Computed values

CaMnSb2 (P4/nmm) by DFT-LDA → largest atomic spin magnetic moment 3.479 μ_B